r2SCAN+rVV10 with PBEsol's Born charges and ε∞ gives a (001) superlattice of perovskite SrTiO3 and CaZrO3 (1 and 1 cation planes in turn, stress-free, space group Pc, pseudocubic axes a ≤ b, single domain at 0 K and fixed strain) (remark: this method missed its lab check; the cell is polar, so this may be a frozen ferroelectric's response; omits the quantum motion that keeps real SrTiO3 non-polar) a Tr(ε<sub>static</sub>)/3 of 51.5, a static dielectric constant along the stacking direction of 65.6, a static ε<sub>r</sub> (E ∥ a) of 44.4, a static permittivity ε<sub>b</sub> of 44.4 and a static dielectric constant along c of 65.7.
PBEsol gives t-phase ZrO<sub>2</sub> (P42/nmc) with 12.5% La (cation-site basis) and 3.12% compensating O vacancies (O-site basis) (clamped to the polar phase's (001) plane at 0% biaxial strain, in its own lowest orientation, one quasi-random Zr28La4O62 cell) (remark: the same calculation in r2SCAN+rVV10 missed its lab check; the tetragonal cell is distorted, and is tetragonal only on average; functionals disagree widely) a ⟨ε^S⟩, static relative permittivity of 45.0, a static κ normal to the film at fixed strain, in-plane fourfold axis of 50.0, a smallest principal value of ε<sub>r</sub>^S (static) of 26.0, a median principal value of the static relative permittivity tensor, constant strain of 39.9 and a maximum principal value of the clamped static dielectric tensor (constant strain) of 68.9.
LDA gives a rutile TiO<sub>2</sub> supercell (8 formula units) with 1 Al substituting for Ti and 1 F for O (lowest arrangement found, (101) film clamped to the lattice of SnO2, space group P1, the ideal rutile cell's axes, single domain at 0 K and fixed strain) (remark: the same calculation in r2SCAN+rVV10 missed its lab check; for one orientation of the dopants; the cell is polar, so this may be a frozen ferroelectric's response; undoped rutile TiO2 comes out much too soft) a Tr(ε<sub>static</sub>)/3 of 72.0, a static ε<sub>r</sub> perpendicular to the film surface of 90.4, a static ε<sub>r</sub> (E ∥ a) of 57.5, a static permittivity ε<sub>b</sub> of 56.3 and a static dielectric constant along c of 102.
r2SCAN+rVV10 gives gallium-doped ZrO<sub>2</sub> in the polar Pca2_1 phase, Ga on 6.25% of cation sites with compensating V_O on 1.56% of O sites ((001) film at -1% biaxial strain, one quasi-random Zr30Ga2O63 cell) (remark: not checked against measurements) a ⟨ε^S⟩, static relative permittivity of 27.3, a static dielectric constant normal to the film at fixed strain of 34.9, an average high-frequency dielectric constant ε<sub>∞</sub> of 4.99, a static k value along the long a-axis at fixed strain of 20.8, a strain-clamped static dielectric constant ε<sub>bb</sub> of 26.1 and a static dielectric tensor component ε<sub>33</sub> at fixed strain, with 3 along the polar axis c of 34.9.
LDA predicts that polar orthorhombic (Pca21) HfO2 with In on 12.5% of the cation sites and Nb on 12.5% of the cation sites (stress-free, one quasi-random Hf24In4Nb4O64 cell) has a ⟨ε^S⟩, static relative permittivity of 23.0, a static k value along the long a-axis at fixed strain of 20.8, a strain-clamped static dielectric constant ε<sub>bb</sub> of 25.2 and a static dielectric tensor component ε<sub>33</sub> at fixed strain, with 3 along the polar axis c of 23.0.
LDA predicts that polar orthorhombic (Pca21) Hf<sub>0.5</sub>Zr<sub>0.5</sub>O<sub>2</sub> with Ge on 6.25% of the cation sites (stress-free, one quasi-random Hf15Zr15Ge2O64 cell) has a ⟨ε^S⟩, static relative permittivity of 23.7, a static k value along the long a-axis at fixed strain of 19.7, a strain-clamped static dielectric constant ε<sub>bb</sub> of 26.0 and a static dielectric tensor component ε<sub>33</sub> at fixed strain, with 3 along the polar axis c of 25.4.
r²SCAN gives Pca2₁ Hf<sub>0.75</sub>Zr<sub>0.25</sub>O<sub>2</sub> with an uncompensated oxygen-vacancy concentration of 6.25% of the O sublattice (stress-free, one quasi-random Hf24Zr8O60 cell) (remark: not checked against measurements) a ⟨ε^S⟩, static relative permittivity of 23.5, an average high-frequency dielectric constant ε<sub>∞</sub> of 5.78, a static k value along the long a-axis at fixed strain of 20.6, a strain-clamped static dielectric constant ε<sub>bb</sub> of 25.5 and a static dielectric tensor component ε<sub>33</sub> at fixed strain, with 3 along the polar axis c of 24.5.
HSE06 predicts that Pca2₁ ZrO<sub>2</sub> with Sc on 3.12% and Ta on 3.12% of the cation sites (stress-free, one quasi-random Zr30ScTaO64 cell) has a ⟨ε^S⟩, static relative permittivity of 24.9, a static k value along the long a-axis at fixed strain of 21.1, a strain-clamped static dielectric constant ε<sub>bb</sub> of 27.0 and a static dielectric tensor component ε<sub>33</sub> at fixed strain, with 3 along the polar axis c of 26.7.
r2SCAN+rVV10 gives polar orthorhombic (Pca21) Hf0.5Zr0.5O2 with Al on 6.25% of the cation sites and W on 3.12% of the cation sites (stress-free, one quasi-random Zr15Hf14Al2WO64 cell) a ⟨ε^S⟩, static relative permittivity of 24.5, a static k value along the long a-axis at fixed strain of 19.8, a strain-clamped static dielectric constant ε<sub>bb</sub> of 26.6 and a static dielectric tensor component ε<sub>33</sub> at fixed strain, with 3 along the polar axis c of 27.0.
LDA gives calcium-doped Hf<sub>0.5</sub>Zr<sub>0.5</sub>O<sub>2</sub> in the polar Pca2_1 phase, Ca on 6.25% of cation sites with compensating V_O on 3.12% of O sites ((001) film at 0% biaxial strain, one quasi-random Hf15Zr15Ca2O62 cell) (remark: not checked against measurements) a ⟨ε^S⟩, static relative permittivity of 22.8, a static dielectric constant normal to the film at fixed strain of 25.1, an average high-frequency dielectric constant ε<sub>∞</sub> of 5.18, a static k value along the long a-axis at fixed strain of 19.9, a strain-clamped static dielectric constant ε<sub>bb</sub> of 23.5 and a static dielectric tensor component ε<sub>33</sub> at fixed strain, with 3 along the polar axis c of 25.1.
LDA predicts that Ce-doped t-ZrO<sub>2</sub> (P42/nmc, 12.5% Ce on cation sites) (clamped to the polar phase's (111) plane at 0% biaxial strain, in its own lowest orientation, one quasi-random Zr28Ce4O64 cell) (remark: the same calculation in r2SCAN+rVV10 missed its lab check) has a ⟨ε^S⟩, static relative permittivity of 39.6, a strain-clamped static relative permittivity normal to the film, c axis at about 55° to the normal of 38.1, a smallest principal value of ε<sub>r</sub>^S (static) of 23.1, a median principal value of the static relative permittivity tensor, constant strain of 46.1 and a maximum principal value of the clamped static dielectric tensor (constant strain) of 49.6.
PBEsol gives monoclinic (P21/c) Hf0.5Zr0.5O2 with Gd on 6.25% of the cation sites, Ce on 3.12% of the cation sites and compensating vacancies on 1.56% of the O sites (stress-free, one quasi-random Zr15Hf14Gd2CeO63 cell) a ⟨ε^S⟩, static relative permittivity of 19.7, a smallest principal value of ε<sub>r</sub>^S (static) of 16.8, a median principal value of the static relative permittivity tensor, constant strain of 20.2 and a maximum principal value of the clamped static dielectric tensor (constant strain) of 22.2.
HSE06 gives iron-doped Hf<sub>0.5</sub>Zr<sub>0.5</sub>O<sub>2</sub> in the polar Pca2_1 phase, Fe on 18.8% of cation sites with compensating V_O on 4.69% of O sites (stress-free, one quasi-random Hf13Zr13Fe6O61 cell) (remark: an electronic state is unsure) a ⟨ε^S⟩, static relative permittivity of 24.1, a static k value along the long a-axis at fixed strain of 21.6, a strain-clamped static dielectric constant ε<sub>bb</sub> of 25.3 and a static dielectric tensor component ε<sub>33</sub> at fixed strain, with 3 along the polar axis c of 25.4.
r²SCAN gives tetragonal (P42/nmc) ZrO<sub>2</sub>:Y,F with Y at a cation-site fraction of 12.5% and F at an anion-site fraction of 6.25% (stress-free, one quasi-random Zr28Y4O60F4 cell) (remark: the same calculation in r2SCAN+rVV10 missed its lab check; the tetragonal cell is distorted, and is tetragonal only on average) a ⟨ε^S⟩, static relative permittivity of 60.8, a smallest principal value of ε<sub>r</sub>^S (static) of 20.2, a median principal value of the static relative permittivity tensor, constant strain of 49.6 and a maximum principal value of the clamped static dielectric tensor (constant strain) of 112.8.
PBEsol predicts that Ruddlesden-Popper Sr3Ti2O7 with 2 Al for Ti and 1 O vacancy in 2 formula units (lowest arrangement found, stress-free, space group Cmmm, the ideal Ruddlesden-Popper cell's axes a ≤ b, single domain at 0 K and fixed strain) (remark: the same calculation in r2SCAN+rVV10 missed its lab check) has a Tr(ε<sub>static</sub>)/3 of 24.2, a static ε<sub>r</sub> (E ∥ a) of 26.6, a static permittivity ε<sub>b</sub> of 26.6 and a static dielectric constant along c of 19.4.
PBEsol gives t-phase ZrO<sub>2</sub> (P42/nmc) with 3.12% Mg (cation-site basis) and 1.56% compensating O vacancies (O-site basis) (clamped to the polar phase's (001) plane at -3% biaxial strain, in its own lowest orientation, one quasi-random Zr31MgO63 cell) (remark: the same calculation in r2SCAN+rVV10 missed its lab check) a ⟨ε^S⟩, static relative permittivity of 39.7, an out-of-plane static dielectric constant at fixed strain, with the fourfold axis along the film normal of 20.0, a smallest principal value of ε<sub>r</sub>^S (static) of 20.0, a median principal value of the static relative permittivity tensor, constant strain of 45.3 and a maximum principal value of the clamped static dielectric tensor (constant strain) of 53.8.
LDA predicts that tetragonal (P42/nmc) ZrO2 with Al on 6.25% of the cation sites, Ce on 3.12% of the cation sites and compensating vacancies on 1.56% of the O sites (stress-free, one quasi-random Zr29Al2CeO63 cell) (remark: the same calculation in r2SCAN+rVV10 missed its lab check) has a ⟨ε^S⟩, static relative permittivity of 33.1, a smallest principal value of ε<sub>r</sub>^S (static) of 28.1, a median principal value of the static relative permittivity tensor, constant strain of 34.5 and a maximum principal value of the clamped static dielectric tensor (constant strain) of 36.6.
PBEsol gives TiO<sub>2</sub> (rutile phase, 8-f.u. supercell, 1 Ti replaced with Te) (stress-free, space group Cm, the ideal rutile cell's axes a ≤ b, single domain at 0 K and fixed strain) (remark: the same calculation in r2SCAN+rVV10 missed its lab check; functionals disagree over twofold along one direction; functionals disagree on whether it's polar; the cell is polar, so this may be a frozen ferroelectric's response; the gap is narrow, which makes responses unsure; undoped rutile TiO2 comes out much too soft) a Tr(ε<sub>static</sub>)/3 of 292, a static ε<sub>r</sub> (E ∥ a) of 206, a static permittivity ε<sub>b</sub> of 206 and a static dielectric constant along c of 466.
r²SCAN predicts that polar orthorhombic Hf<sub>0.5</sub>Zr<sub>0.5</sub>O<sub>2</sub> (space group Pca2₁) ((101) film at -1% biaxial strain, one quasi-random Hf16Zr16O64 cell) (remark: not checked against measurements) has a ⟨ε^S⟩, static relative permittivity of 22.9, a static dielectric constant normal to the film at fixed strain of 22.8, an average high-frequency dielectric constant ε<sub>∞</sub> of 4.88, a static k value along the long a-axis at fixed strain of 20.2, a strain-clamped static dielectric constant ε<sub>bb</sub> of 24.3 and a static dielectric tensor component ε<sub>33</sub> at fixed strain, with 3 along the polar axis c of 24.2.
PBEsol gives Al,Ce-codoped m-Hf<sub>0.5</sub>Zr<sub>0.5</sub>O<sub>2</sub> (P21/c), 12.5% Al and 6.25% Ce per cation site, compensating V_O on 3.12% of O sites (stress-free, one quasi-random Hf13Zr13Al4Ce2O62 cell) a ⟨ε^S⟩, static relative permittivity of 20.4, a smallest principal value of ε<sub>r</sub>^S (static) of 17.4, a median principal value of the static relative permittivity tensor, constant strain of 20.4 and a maximum principal value of the clamped static dielectric tensor (constant strain) of 23.3.
PBEsol predicts that TiO<sub>2</sub> (rutile phase, 8-f.u. supercell, 4 Ti replaced with Sn) (one quasi-random cell, stress-free, space group Cm, the ideal rutile cell's axes a ≤ b, single domain at 0 K and fixed strain) (remark: the same calculation in r2SCAN+rVV10 missed its lab check; the cell is polar, so this may be a frozen ferroelectric's response; undoped rutile TiO2 comes out much too soft) has a Tr(ε<sub>static</sub>)/3 of 41.6, a static ε<sub>r</sub> (E ∥ a) of 39.7, a static permittivity ε<sub>b</sub> of 39.7 and a static dielectric constant along c of 45.5.
r2SCAN+rVV10 with PBEsol's Born charges and ε∞ predicts that Y-doped rutile TiO<sub>2</sub> with 2 Y replacing Ti and 1 O vacancy per 8 formula units (lowest arrangement found, (110) film clamped to the lattice of IrO2, space group Cm, the ideal rutile cell's axes a ≤ b, single domain at 0 K and fixed strain) (remark: this method missed its lab check; the rutile cell is partly reconstructed; functionals disagree on how polar it is; for one orientation of the dopants; the cell is polar, so this may be a frozen ferroelectric's response; undoped rutile TiO2 comes out much too soft) has a Tr(ε<sub>static</sub>)/3 of 51.0, a static ε<sub>r</sub> perpendicular to the film surface of 15.8, a static ε<sub>r</sub> (E ∥ a) of 25.8, a static permittivity ε<sub>b</sub> of 33.0 and a static dielectric constant along c of 94.3.
r2SCAN+rVV10 with PBEsol's Born charges and ε∞ predicts that the anatase polymorph of TiO<sub>2</sub> with substitution of 2 Ti by Y and 2 O by F in every 8 formula units (lowest arrangement found, stress-free, space group P-1, the ideal anatase cell's axes a ≤ b, single domain at 0 K and fixed strain) (remark: this method missed its lab check; the anatase cell is partly reconstructed) has a Tr(ε<sub>static</sub>)/3 of 39.1, a static ε<sub>r</sub> (E ∥ a) of 35.8, a static permittivity ε<sub>b</sub> of 55.3 and a static dielectric constant along c of 26.2.
LDA predicts that polar orthorhombic (Pca21) ZrO2 with Al on 6.25% of the cation sites and compensating vacancies on 1.56% of the O sites ((001) film at -3% biaxial strain, one quasi-random Zr30Al2O63 cell) (remark: not checked against measurements) has a ⟨ε^S⟩, static relative permittivity of 25.1, a static dielectric constant normal to the film at fixed strain of 31.3, an average high-frequency dielectric constant ε<sub>∞</sub> of 5.40, a static k value along the long a-axis at fixed strain of 19.8, a strain-clamped static dielectric constant ε<sub>bb</sub> of 24.2 and a static dielectric tensor component ε<sub>33</sub> at fixed strain, with 3 along the polar axis c of 31.3.
r²SCAN predicts that monoclinic (P21/c) HfO2 with Sc on 6.25% of the cation sites, compensating vacancies on 1.56% of the O sites and uncompensated vacancies on 3.12% of the O sites (stress-free, one quasi-random Hf30Sc2O61 cell) (remark: not checked against measurements) has a ⟨ε^S⟩, static relative permittivity of 17.8, an average high-frequency dielectric constant ε<sub>∞</sub> of 4.91, a smallest principal value of ε<sub>r</sub>^S (static) of 15.0, a median principal value of the static relative permittivity tensor, constant strain of 18.3 and a maximum principal value of the clamped static dielectric tensor (constant strain) of 20.0.
LDA gives monoclinic P21/c Hf<sub>0.5</sub>Zr<sub>0.5</sub>O<sub>2</sub> with 18.8% cation-site Eu doping and 4.69% of O sites vacant for charge compensation (stress-free, one quasi-random Hf13Zr13Eu6O61 cell) a ⟨ε^S⟩, static relative permittivity of 18.0, a smallest principal value of ε<sub>r</sub>^S (static) of 15.9, a median principal value of the static relative permittivity tensor, constant strain of 18.5 and a maximum principal value of the clamped static dielectric tensor (constant strain) of 19.5.
r2SCAN+rVV10 predicts that monoclinic P21/c HfO<sub>2</sub> with 3.12% cation-site Sr doping and 1.56% of O sites vacant for charge compensation (clamped to the polar phase's (001) plane at -2% biaxial strain, in its own lowest orientation, one quasi-random Hf31SrO63 cell) (remark: not checked against measurements) has a ⟨ε^S⟩, static relative permittivity of 16.7, a clamped static out-of-plane κ for the long axis along the film normal and the 2-fold axis in the film plane of 14.6, an average high-frequency dielectric constant ε<sub>∞</sub> of 4.57, a smallest principal value of ε<sub>r</sub>^S (static) of 14.2, a median principal value of the static relative permittivity tensor, constant strain of 17.6 and a maximum principal value of the clamped static dielectric tensor (constant strain) of 18.2.
PBEsol gives (Al, Nb) co-doped monoclinic HfO<sub>2</sub> (P21/c) with 3.12% Al and 3.12% Nb on the cation sites (stress-free, one quasi-random Hf30AlNbO64 cell) a ⟨ε^S⟩, static relative permittivity of 18.8, a smallest principal value of ε<sub>r</sub>^S (static) of 15.4, a median principal value of the static relative permittivity tensor, constant strain of 19.5 and a maximum principal value of the clamped static dielectric tensor (constant strain) of 21.4.
r2SCAN+rVV10 predicts that Pca2₁ ZrO<sub>2</sub> with Lu on 6.25% and Ta on 6.25% of the cation sites (stress-free, one quasi-random Zr28Lu2Ta2O64 cell) has a ⟨ε^S⟩, static relative permittivity of 25.0, a static k value along the long a-axis at fixed strain of 21.5, a strain-clamped static dielectric constant ε<sub>bb</sub> of 27.1 and a static dielectric tensor component ε<sub>33</sub> at fixed strain, with 3 along the polar axis c of 26.5.
PBEsol predicts that anatase TiO2 with 2 Sc for Ti and 1 O vacancy in 24 formula units (lowest arrangement found, stress-free, space group Pmm2, the ideal anatase cell's axes a ≤ b, single domain at 0 K and fixed strain) (remark: the same calculation in r2SCAN+rVV10 missed its lab check) has a Tr(ε<sub>static</sub>)/3 of 50.0, a static ε<sub>r</sub> (E ∥ a) of 69.0, a static permittivity ε<sub>b</sub> of 55.2 and a static dielectric constant along c of 25.8.
r²SCAN gives t-phase ZrO<sub>2</sub> (P42/nmc) with 18.8% Dy (cation-site basis) and 4.69% compensating O vacancies (O-site basis) (stress-free, one quasi-random Zr26Dy6O61 cell) (remark: the same calculation in r2SCAN+rVV10 missed its lab check; the tetragonal cell is distorted, and is tetragonal only on average; nearer to cubic than to tetragonal) a ⟨ε^S⟩, static relative permittivity of 33.7, a smallest principal value of ε<sub>r</sub>^S (static) of 30.2, a median principal value of the static relative permittivity tensor, constant strain of 34.0 and a maximum principal value of the clamped static dielectric tensor (constant strain) of 37.0.
PBEsol gives (Ga, V) co-doped monoclinic ZrO<sub>2</sub> (P21/c) with 6.25% Ga and 6.25% V on the cation sites (stress-free, one quasi-random Zr28Ga2V2O64 cell) a ⟨ε^S⟩, static relative permittivity of 23.2, a smallest principal value of ε<sub>r</sub>^S (static) of 17.6, a median principal value of the static relative permittivity tensor, constant strain of 25.4 and a maximum principal value of the clamped static dielectric tensor (constant strain) of 26.5.